Relaxed structures from a DFT study of interstitial La at the 90° Shockley partial in Si (Fd-3m)

They can include metastable forms and reference structures, such as a clean host or a free molecule. Learned potentials proposed many of the starting structures, and made any amorphous part.

The defect in the dipole's cell (LaSi576, charge -1), relaxed in r2SCAN:
577
Lattice="18.8433 -18.9121 -0.0004 21.0148 18.9121 -0.0003 0 0 15.3992" pbc="T T T"
Si 16.482 -15.439 0.031
Si 16.412 -13.069 0.017
Si 23.093 -12.972 0.041
Si 18.633 -12.245 0.021
Si 25.265 -12.12 0.044
Si 11.911 -9.899 0.008
Si 25.25 -9.777 0.007
Si 7.476 -6.655 0.035
Si 9.708 -5.799 0.034
Si 35.262 2.602 0.016
Si 30.543 3.439 0.034
Si 30.636 5.826 0.011
Si 32.896 6.598 0.016
Si 26.24 9.067 0.006
Si 28.481 9.861 0.018
Si 21.774 12.202 0.014
Si 17.402 12.906 0.01
Si 23.986 12.998 0.029
Si 17.351 15.222 0.04
Si 19.485 16.143 0.028
Si 21.02 -16.151 0.074
Si 9.704 -3.379 0.058
Si 5.096 -2.744 0.085
Si 31.986 -2.696 0.092
Si 38.115 -0.409 0.075
Si 35.848 0.282 0.111
Si 8.642 2.911 0.128
Si 4.349 3.583 0.088
Si 23.905 15.357 0.058
Si 4.785 -0.386 0.236
Si 2.543 0.409 0.153
Si 9.099 0.631 0.518
Si 32.602 -0.453 0.615
Si 11.357 0.639 1.427
Si 15.72 -0.402 1.715
Si 13.145 -3.488 1.825
Si 15.44 -2.753 1.836
Si 17.973 0.389 1.8
Si 18.255 2.74 1.843
Si 11.764 2.923 1.791
Si 13.976 3.609 1.818
Si 19.777 -13.006 1.949
Si 15.251 -12.3 1.932
Si 15.257 -9.909 1.912
Si 21.948 -9.839 1.925
Si 28.521 -9.769 1.888
Si 10.803 -9.053 1.937
Si 17.492 -9.1 1.913
Si 24.146 -9.014 1.926
Si 17.537 -6.728 1.885
Si 24.18 -6.667 1.903
Si 30.744 -6.745 1.888
Si 10.827 -6.643 1.944
Si 13.081 -5.874 1.873
Si 19.77 -5.923 1.892
Si 26.39 -5.869 1.894
Si 19.876 -3.561 1.867
Si 26.476 -3.523 1.891
Si 28.695 -2.763 1.916
Si 22.109 -2.747 1.883
Si 34.657 -0.634 1.884
Si 22.318 -0.392 1.865
Si 28.876 -0.406 1.871
Si 24.544 0.421 1.896
Si 24.891 2.763 1.903
Si 34.019 3.328 1.942
Si 20.489 3.542 1.871
Si 27.174 3.527 1.938
Si 34.026 5.754 1.933
Si 20.612 5.899 1.889
Si 27.285 5.894 1.93
Si 14.04 5.951 1.858
Si 16.245 6.716 1.868
Si 22.842 6.7 1.906
Si 9.681 6.825 1.873
Si 29.587 9.04 1.947
Si 16.277 9.062 1.891
Si 22.893 9.061 1.921
Si 11.899 9.847 1.881
Si 18.491 9.821 1.916
Si 25.123 9.852 1.935
Si 18.482 12.161 1.947
Si 20.668 12.988 1.943
Si 17.68 -16.182 1.966
Si 19.875 -15.361 1.978
Si 21.976 -12.195 1.956
Si 32.935 -5.982 1.953
Si 6.327 -5.884 1.965
Si 32.927 -3.661 1.993
Si 6.266 -3.512 1.999
Si 35.112 -2.917 1.959
Si 8.484 -2.649 2.018
Si 39.11 0.39 2.046
Si 31.651 2.647 1.984
Si 5.444 2.775 2.023
Si 7.566 3.679 2.04
Si 7.506 6.012 1.974
Si 29.549 6.646 1.954
Si 25.116 12.22 1.953
Si 20.583 15.342 1.962
Si 22.773 16.145 1.988
Si 1.485 -0.406 2.067
Si 31.095 0.346 2.165
Si 5.84 0.43 2.185
Si 8.111 -0.308 2.378
Si 12.365 -0.305 3.423
Si 14.648 0.406 3.61
Si 12.028 -2.653 3.74
Si 19.036 -0.408 3.743
Si 14.973 2.753 3.736
Si 10.765 3.776 3.742
Si 18.624 -9.867 3.841
Si 14.155 -9.078 3.832
Si 20.84 -9.06 3.844
Si 27.42 -9.021 3.817
Si 14.191 -6.693 3.802
Si 20.877 -6.701 3.819
Si 27.43 -6.699 3.818
Si 29.649 -6.014 3.811
Si 16.442 -5.921 3.804
Si 23.092 -5.887 3.825
Si 29.672 -3.706 3.823
Si 16.539 -3.555 3.769
Si 23.192 -3.533 3.807
Si 18.796 -2.763 3.788
Si 25.412 -2.732 3.814
Si 25.618 -0.379 3.812
Si 35.655 0.316 3.832
Si 21.278 0.402 3.792
Si 27.859 0.36 3.826
Si 21.563 2.752 3.801
Si 17.192 3.542 3.765
Si 23.815 3.555 3.831
Si 17.304 5.9 3.793
Si 23.94 5.915 3.835
Si 10.771 6.083 3.786
Si 19.525 6.683 3.815
Si 12.987 6.766 3.787
Si 19.576 9.034 3.839
Si 12.994 9.09 3.809
Si 15.203 9.83 3.831
Si 21.786 9.844 3.847
Si 21.005 -16.158 3.912
Si 16.511 -15.397 3.87
Si 16.428 -13.034 3.858
Si 23.08 -12.986 3.888
Si 18.647 -12.229 3.865
Si 25.25 -12.142 3.891
Si 11.919 -9.885 3.856
Si 25.225 -9.807 3.855
Si 7.479 -6.653 3.886
Si 9.712 -5.801 3.882
Si 9.708 -3.382 3.906
Si 31.813 -2.852 3.915
Si 5.095 -2.744 3.933
Si 37.946 -0.426 3.887
Si 28.291 2.7 3.865
Si 35.31 2.675 3.851
Si 30.621 3.444 3.935
Si 4.336 3.573 3.932
Si 30.662 5.832 3.899
Si 32.921 6.62 3.862
Si 26.19 6.695 3.858
Si 26.242 9.069 3.863
Si 28.483 9.865 3.875
Si 15.19 12.156 3.862
Si 21.773 12.201 3.866
Si 17.377 12.951 3.87
Si 23.985 12.998 3.88
Si 17.324 15.289 3.906
Si 23.904 15.356 3.908
Si 19.475 16.139 3.888
Si 2.539 0.405 3.991
Si 8.643 2.91 3.978
Si 4.785 -0.387 4.084
Si 31.227 -0.598 4.325
Si 9.109 0.633 4.365
Si 11.363 0.639 5.277
Si 29.096 -0.597 5.582
Si 15.712 -0.401 5.565
Si 17.961 0.392 5.648
Si 11.765 2.924 5.641
Si 28.517 -9.771 5.739
Si 17.556 -6.705 5.734
Si 30.738 -6.749 5.748
Si 13.083 -5.871 5.724
Si 19.788 -5.908 5.741
Si 26.367 -5.905 5.745
Si 26.432 -3.569 5.743
Si 13.146 -3.486 5.676
Si 19.892 -3.549 5.717
Si 28.648 -2.884 5.74
Si 15.439 -2.751 5.687
Si 22.127 -2.739 5.732
Si 22.365 -0.387 5.718
Si 18.247 2.743 5.692
Si 20.48 3.541 5.72
Si 13.975 3.611 5.669
Si 20.61 5.894 5.737
Si 14.037 5.953 5.709
Si 16.247 6.703 5.727
Si 9.68 6.823 5.724
Si 11.899 9.844 5.739
Si 17.678 -16.168 5.801
Si 19.877 -15.363 5.826
Si 13.09 -13.039 5.785
Si 19.775 -13.007 5.797
Si 15.312 -12.227 5.782
Si 21.973 -12.201 5.806
Si 15.29 -9.857 5.762
Si 21.941 -9.846 5.775
Si 17.52 -9.068 5.762
Si 10.81 -9.048 5.788
Si 24.136 -9.03 5.777
Si 24.163 -6.686 5.755
Si 10.829 -6.64 5.796
Si 32.933 -5.978 5.778
Si 6.329 -5.878 5.812
Si 32.889 -3.654 5.814
Si 6.271 -3.509 5.844
Si 35.029 -2.788 5.794
Si 34.725 -0.43 5.827
Si 24.614 0.411 5.756
Si 39.031 0.387 5.806
Si 31.951 2.673 5.807
Si 24.919 2.758 5.754
Si 27.211 3.508 5.79
Si 34.176 3.503 5.786
Si 27.301 5.882 5.783
Si 7.504 6.011 5.823
Si 22.836 6.702 5.754
Si 29.559 6.657 5.813
Si 16.281 9.043 5.754
Si 29.592 9.05 5.804
Si 22.893 9.061 5.769
Si 18.485 9.827 5.764
Si 25.121 9.858 5.784
Si 18.47 12.172 5.787
Si 25.119 12.223 5.801
Si 20.66 12.991 5.79
Si 20.579 15.347 5.812
Si 22.769 16.149 5.832
Si 8.489 -2.649 5.865
Si 1.436 -0.404 5.875
Si 5.441 2.775 5.869
Si 7.564 3.678 5.889
Si 5.858 0.432 6.022
Si 32.503 0.357 5.967
Si 8.123 -0.307 6.222
Si 12.364 -0.304 7.277
Si 14.647 0.407 7.464
Si 16.542 -3.552 7.619
Si 18.799 -2.761 7.635
Si 12.028 -2.652 7.592
Si 19.032 -0.406 7.582
Si 25.785 -0.371 7.633
Si 28.16 0.291 7.637
Si 21.272 0.402 7.619
Si 14.971 2.755 7.588
Si 21.561 2.751 7.643
Si 17.191 3.539 7.621
Si 10.764 3.776 7.592
Si 10.77 6.083 7.638
Si 12.986 6.766 7.641
Si 16.556 -15.365 7.731
Si 16.453 -13.005 7.712
Si 23.08 -12.985 7.738
Si 18.667 -12.211 7.721
Si 25.251 -12.141 7.743
Si 11.928 -9.872 7.712
Si 18.635 -9.851 7.694
Si 25.226 -9.806 7.707
Si 14.165 -9.068 7.686
Si 20.849 -9.05 7.697
Si 27.422 -9.017 7.67
Si 14.195 -6.685 7.655
Si 20.885 -6.691 7.672
Si 27.435 -6.694 7.672
Si 7.476 -6.643 7.735
Si 29.652 -5.993 7.675
Si 16.447 -5.916 7.655
Si 23.1 -5.879 7.678
Si 9.713 -5.798 7.734
Si 29.686 -3.681 7.679
Si 23.207 -3.522 7.66
Si 31.833 -2.822 7.72
Si 25.427 -2.713 7.664
Si 38.031 -0.408 7.749
Si 35.794 0.392 7.734
Si 28.382 2.662 7.678
Si 35.363 2.737 7.722
Si 30.717 3.384 7.717
Si 23.811 3.558 7.662
Si 30.704 5.797 7.715
Si 17.304 5.895 7.651
Si 23.937 5.917 7.677
Si 32.945 6.64 7.713
Si 19.524 6.679 7.661
Si 26.186 6.7 7.692
Si 19.579 9.028 7.678
Si 12.993 9.09 7.666
Si 26.241 9.074 7.707
Si 15.199 9.842 7.679
Si 21.787 9.843 7.693
Si 28.478 9.88 7.719
Si 15.18 12.173 7.701
Si 21.778 12.2 7.706
Si 17.366 12.978 7.699
Si 23.988 13.001 7.724
Si 17.289 15.329 7.707
Si 23.911 15.358 7.748
Si 19.463 16.143 7.731
Si 21.005 -16.155 7.761
Si 9.708 -3.38 7.758
Si 5.101 -2.742 7.776
Si 31.422 -0.508 7.844
Si 2.542 0.408 7.793
Si 8.64 2.91 7.827
Si 4.336 3.574 7.782
Si 4.786 -0.384 7.903
Si 9.106 0.633 8.217
Si 11.359 0.641 9.13
Si 15.717 -0.402 9.415
Si 13.146 -3.486 9.528
Si 15.441 -2.752 9.537
Si 22.361 -0.388 9.53
Si 17.969 0.389 9.498
Si 24.606 0.409 9.514
Si 18.251 2.739 9.543
Si 11.764 2.926 9.493
Si 13.974 3.614 9.522
Si 13.096 -13.035 9.645
Si 15.318 -12.228 9.639
Si 15.292 -9.858 9.617
Si 21.947 -9.84 9.629
Si 28.519 -9.768 9.592
Si 17.521 -9.068 9.616
Si 10.808 -9.047 9.639
Si 24.142 -9.021 9.63
Si 17.555 -6.705 9.586
Si 24.172 -6.677 9.608
Si 30.736 -6.738 9.608
Si 10.829 -6.639 9.649
Si 32.931 -5.965 9.625
Si 13.083 -5.871 9.577
Si 19.787 -5.908 9.592
Si 26.377 -5.89 9.599
Si 32.881 -3.639 9.63
Si 19.892 -3.549 9.566
Si 26.449 -3.55 9.591
Si 28.669 -2.852 9.607
Si 35.035 -2.808 9.633
Si 22.126 -2.74 9.578
Si 29.154 -0.562 9.637
Si 39.169 0.413 9.612
Si 31.962 2.686 9.646
Si 24.916 2.754 9.571
Si 20.484 3.541 9.566
Si 27.208 3.5 9.568
Si 20.611 5.896 9.586
Si 27.3 5.876 9.599
Si 14.037 5.956 9.563
Si 16.245 6.714 9.578
Si 22.837 6.703 9.601
Si 29.557 6.653 9.611
Si 9.68 6.826 9.576
Si 29.591 9.047 9.631
Si 16.277 9.059 9.604
Si 22.893 9.063 9.618
Si 18.49 9.821 9.596
Si 11.899 9.852 9.595
Si 25.12 9.86 9.63
Si 18.484 12.162 9.597
Si 25.116 12.226 9.649
Si 20.672 12.987 9.628
Si 20.592 15.341 9.642
Si 17.699 -16.164 9.66
Si 19.891 -15.352 9.686
Si 19.784 -12.998 9.654
Si 21.981 -12.194 9.66
Si 6.326 -5.875 9.663
Si 6.266 -3.506 9.695
Si 8.485 -2.648 9.715
Si 34.777 -0.45 9.666
Si 1.523 -0.401 9.709
Si 32.561 0.379 9.657
Si 5.438 2.776 9.719
Si 34.187 3.506 9.651
Si 7.563 3.679 9.739
Si 7.504 6.012 9.675
Si 22.782 16.147 9.67
Si 5.834 0.43 9.866
Si 8.107 -0.306 10.069
Si 12.363 -0.305 11.126
Si 31.113 -0.524 11.194
Si 14.648 0.405 11.312
Si 12.026 -2.652 11.442
Si 19.047 -0.41 11.429
Si 27.835 0.35 11.411
Si 14.974 2.753 11.437
Si 10.764 3.78 11.444
Si 18.626 -9.867 11.547
Si 14.155 -9.08 11.538
Si 27.428 -9.007 11.523
Si 14.191 -6.693 11.508
Si 20.877 -6.7 11.523
Si 27.439 -6.682 11.527
Si 29.658 -5.98 11.543
Si 16.442 -5.922 11.506
Si 23.092 -5.886 11.529
Si 16.54 -3.555 11.47
Si 23.195 -3.533 11.511
Si 18.798 -2.764 11.485
Si 31.808 -2.773 11.517
Si 25.414 -2.729 11.514
Si 25.6 -0.376 11.462
Si 21.293 0.4 11.459
Si 36.01 0.365 11.469
Si 28.282 2.686 11.497
Si 21.567 2.75 11.487
Si 30.614 3.424 11.504
Si 17.194 3.54 11.468
Si 23.819 3.551 11.497
Si 30.658 5.82 11.529
Si 17.306 5.898 11.498
Si 23.942 5.912 11.52
Si 10.772 6.088 11.49
Si 19.526 6.685 11.51
Si 26.192 6.691 11.526
Si 12.987 6.774 11.494
Si 19.577 9.037 11.525
Si 12.996 9.1 11.52
Si 26.241 9.067 11.549
Si 21.787 9.847 11.543
Si 15.198 9.861 11.533
Si 15.19 12.199 11.548
Si 17.399 12.931 11.517
Si 17.344 15.258 11.503
Si 21.013 -16.152 11.618
Si 16.543 -15.408 11.606
Si 16.437 -13.04 11.57
Si 23.085 -12.98 11.592
Si 18.655 -12.23 11.577
Si 25.256 -12.135 11.595
Si 11.917 -9.883 11.565
Si 25.232 -9.799 11.56
Si 20.842 -9.059 11.55
Si 7.476 -6.651 11.582
Si 9.709 -5.798 11.584
Si 29.671 -3.665 11.552
Si 9.705 -3.379 11.608
Si 5.096 -2.741 11.63
Si 38.216 -0.413 11.562
Si 35.329 2.678 11.594
Si 4.343 3.578 11.636
Si 32.912 6.621 11.556
Si 28.481 9.867 11.561
Si 21.775 12.205 11.559
Si 23.986 13.002 11.577
Si 23.906 15.36 11.601
Si 19.498 16.134 11.573
Si 2.546 0.41 11.665
Si 8.64 2.913 11.678
Si 4.787 -0.383 11.769
Si 9.095 0.633 12.066
Si 11.354 0.639 12.977
La 33.574 -0.054 13.227
Si 15.721 -0.402 13.262
Si 17.975 0.389 13.343
Si 11.764 2.923 13.341
Si 28.534 -9.746 13.443
Si 17.538 -6.73 13.436
Si 13.08 -5.873 13.426
Si 19.772 -5.924 13.442
Si 19.881 -3.561 13.416
Si 13.144 -3.487 13.377
Si 15.439 -2.752 13.386
Si 22.115 -2.746 13.43
Si 22.336 -0.391 13.401
Si 28.68 -0.428 13.429
Si 30.872 0.253 13.441
Si 24.571 0.417 13.409
Si 18.256 2.739 13.39
Si 24.897 2.761 13.429
Si 20.49 3.542 13.414
Si 27.18 3.521 13.427
Si 13.975 3.608 13.368
Si 14.041 5.95 13.408
Si 20.614 5.898 13.434
Si 16.247 6.713 13.425
Si 22.843 6.699 13.448
Si 9.689 6.841 13.427
Si 16.28 9.059 13.45
Si 11.916 9.882 13.45
Si 17.703 -16.175 13.531
Si 19.894 -15.357 13.542
Si 19.784 -13.004 13.507
Si 15.254 -12.311 13.487
Si 21.981 -12.193 13.512
Si 15.255 -9.914 13.465
Si 21.948 -9.839 13.48
Si 10.802 -9.05 13.489
Si 17.492 -9.104 13.465
Si 24.145 -9.016 13.481
Si 24.173 -6.671 13.46
Si 30.771 -6.696 13.465
Si 10.825 -6.641 13.498
Si 6.326 -5.882 13.513
Si 26.38 -5.877 13.453
Si 32.956 -5.87 13.462
Si 6.264 -3.51 13.547
Si 26.458 -3.537 13.451
Si 32.914 -3.497 13.486
Si 35.182 -2.928 13.469
Si 28.671 -2.78 13.47
Si 36.338 -0.909 13.491
Si 39.159 0.399 13.549
Si 31.588 2.598 13.477
Si 33.997 3.329 13.499
Si 34.014 5.765 13.486
Si 27.286 5.89 13.455
Si 7.513 6.021 13.526
Si 29.548 6.646 13.467
Si 29.586 9.041 13.484
Si 22.894 9.06 13.466
Si 18.492 9.825 13.451
Si 25.123 9.852 13.479
Si 18.482 12.167 13.462
Si 25.116 12.221 13.5
Si 20.67 12.994 13.487
Si 20.589 15.35 13.506
Si 22.782 16.153 13.532
Si 8.482 -2.648 13.566
Si 1.525 -0.393 13.597
Si 5.445 2.781 13.572
Si 7.568 3.686 13.591
Si 5.833 0.432 13.73
Si 8.104 -0.307 13.924
Si 12.365 -0.304 14.974
Si 14.652 0.405 15.161
Si 16.537 -3.56 15.318
Si 18.793 -2.766 15.335
Si 12.026 -2.651 15.291
Si 19.034 -0.41 15.284
Si 21.273 0.403 15.323
Si 14.977 2.753 15.285
Si 21.564 2.753 15.343
Si 17.197 3.539 15.316
Si 10.765 3.776 15.291
Si 17.309 5.896 15.345
Si 10.774 6.084 15.336
Si 12.991 6.763 15.337
Si 18.614 -9.881 15.394
Si 14.147 -9.092 15.384
Si 20.831 -9.067 15.397
Si 27.45 -8.971 15.37
Si 14.187 -6.702 15.353
Si 20.869 -6.708 15.372
Si 27.487 -6.632 15.372
Si 16.437 -5.928 15.354
Si 23.083 -5.891 15.378
Si 29.707 -5.868 15.378
Si 23.182 -3.537 15.362
Si 29.785 -3.511 15.396
Si 25.4 -2.733 15.371
Si 25.57 -0.379 15.368
Si 27.784 0.405 15.388
Si 28.228 2.732 15.388
Si 23.816 3.555 15.362
Si 23.939 5.915 15.377
Si 19.528 6.686 15.361
Si 26.19 6.692 15.391
Si 19.577 9.04 15.382
Si 13 9.086 15.36
Si 21.789 9.844 15.394
Si 15.193 9.87 15.367
Si 15.179 12.214 15.395
